DFT results

1. LaMnFeSi2 (I-4m2): r2SCAN+rVV10 mean density of states in a window of roughly ±0.4 eV centred on E_F 0.653 states/eV per atom, spin polarization around the Fermi energy -34.62 %, maximum spin magnetic moment on a single atom 3.576 μB
2. ScMnRh2 (P4/mmm), Pt substituting for Rh, 1 in 16: r²SCAN mean density of states in a window of roughly ±0.4 eV centred on E_F 0.401 states/eV per atom, spin polarization around the Fermi energy 28.01 %, M_tot per cell 35.84 μB, maximum spin magnetic moment on a single atom 4.052 μB
3. Ge6Y5 (Cmmm, orthorhombic): GGA-PBEsol mean density of states in a window of roughly ±0.4 eV centred on E_F 0.442 states/eV per atom
4. Nb4O5 (P42/nmc): HSEsol (remark: doubtful: a missing or small moment may come from starting with too little spin, or none) mean density of states in a window of roughly ±0.4 eV centred on E_F 0.164 states/eV per atom
5. Co2NiTi6W3 (Cmmm, orthorhombic): GGA-PBEsol mean density of states in a window of roughly ±0.4 eV centred on E_F 0.890 states/eV per atom, polycrystalline shear modulus in the Voigt-Reuss-Hill approximation 65.47 GPa, polycrystalline Young's modulus (Hill) 176.5 GPa, largest normal-mode wavenumber at the simulation cell's Brillouin-zone center 312.1 cm-1, ΔE_mix vs. P4/mmm Ti2WCo and P4/mmm Ti2WNi 0.065 meV per atom, ν_H 0.348
6. Pt12TaY3 (P4/mmm, tetragonal), neutral vacancy on the Y sublattice (site 1 of 2), 32-site supercell: r2SCAN+SOC mean density of states in a window of roughly ±0.4 eV centred on E_F 0.593 states/eV per atom
7. RuSiTa (Pnma, orthorhombic): BEEF-vdW mean density of states in a window of roughly ±0.4 eV centred on E_F 0.609 states/eV per atom
8. Al2Cu2Hf2NiRh (P-4m2, tetragonal): vdW-DF3-opt2 mean density of states in a window of roughly ±0.4 eV centred on E_F 0.520 states/eV per atom
9. RhAg6Au2 (Immm): GGA-PBEsol mean density of states in a window of roughly ±0.4 eV centred on E_F 0.464 states/eV per atom, ΔE_mix vs. I4/mmm RhAu8 and I4/mmm RhAg8 -31.95 meV per atom
10. F2OSb2Sr2Ti2 (I4/mmm, tetragonal), S dopant on a Sb site, 1 of 8 replaced: rev-vdW-DF2 mean density of states in a window of roughly ±0.4 eV centred on E_F 0.353 states/eV per atom
11. CoPdSb2 (P-3m1, trigonal), neutral O interstitial, 36-site supercell: BEEF-vdW mean density of states in a window of roughly ±0.4 eV centred on E_F 0.576 states/eV per atom
12. Al2Au3 (R-3m, rhombohedral), neutral vacancy on the Au sublattice (12-fold site), 35-site supercell: GGA-PBEsol mean density of states in a window of roughly ±0.4 eV centred on E_F 0.324 states/eV per atom
13. tetragonal AlPt3 (P4/mbm, tetragonal), Na dopant on an Al site, 1 of 8 replaced: BLYP mean density of states in a window of roughly ±0.4 eV centred on E_F 0.637 states/eV per atom
14. W (Pm-3n, cubic): GGA-PBEsol mean density of states in a window of roughly ±0.4 eV centred on E_F 0.440 states/eV per atom
15. NNa3 (Pm-3m, cubic), neutral vacancy on the Na sublattice, 32-site supercell: DFT-LDA mean density of states in a window of roughly ±0.4 eV centred on E_F 0.729 states/eV per atom
16. Ga8Mg2Pd (P4/mmm, tetragonal), neutral vacancy on the Mg sublattice, 33-site supercell: HSEsol mean density of states in a window of roughly ±0.4 eV centred on E_F 0.304 states/eV per atom
17. Ir3S8 (R-3, rhombohedral): HSE mean density of states in a window of roughly ±0.4 eV centred on E_F 0.177 states/eV per atom
18. L12 Ni3Ge (Pm-3m): TM mean density of states in a window of roughly ±0.4 eV centred on E_F 0.665 states/eV per atom
19. Co8RhTa3 (P2/m, monoclinic), vanadium dopant on a Ta site (next to 12 Co), 1 of 6 replaced: HSE mean density of states in a window of roughly ±0.4 eV centred on E_F 0.364 states/eV per atom
20. CHf2Zn (R-3m, rhombohedral), neutral vacancy on the Hf sublattice, 28-site supercell: r2SCAN-L mean density of states in a window of roughly ±0.4 eV centred on E_F 0.440 states/eV per atom
21. Co2CrGa Heusler alloy, Mo dopant on a Cr site, 1 of 8 replaced: DFT-LDA mean density of states in a window of roughly ±0.4 eV centred on E_F 1.013 states/eV per atom, spin polarization around the Fermi energy 66.02 %, M_tot per cell 24.16 μB, maximum spin magnetic moment on a single atom 1.669 μB
22. Fe4CoPtNi2 (Pmm2), Cu substituting for Fe (next to 4 Co, 4 Fe, 2 Ni and 2 Pt), 1 in 16: r²SCAN (remark: doubtful: the cells may differ in a second way, such as a distortion that only some of them made, so their differences needn't come from the stated change) mean density of states in a window of roughly ±0.4 eV centred on E_F 0.626 states/eV per atom, spin polarization around the Fermi energy -59.47 %
23. AlCo4Fe3 (P4/mmm, tetragonal): GGA-PBEsol mean density of states in a window of roughly ±0.4 eV centred on E_F 0.686 states/eV per atom, spin polarization around the Fermi energy -44.74 %, maximum spin magnetic moment on a single atom 2.782 μB
24. Al3RhSc3Si2 (P-62m, hexagonal): GGA-PBEsol mean density of states in a window of roughly ±0.4 eV centred on E_F 0.361 states/eV per atom